Computed values

With DFT-r2SCAN, we obtain for CuInMg3 [C2/m] a mean Bader basin volume (Mg) of 8.2 Å³, a mean Bader basin volume (Cu) of 32.5 Å³ and a mean Bader basin volume (In) of 44.1 Å³.
With DFT-r2SCAN, we obtain for In2O6Zn3 [R3m] a mean Bader basin volume (Zn) of 11.0 Å³, a mean Bader basin volume (In) of 12.3 Å³ and a mean Bader basin volume (O) of 13.7 Å³.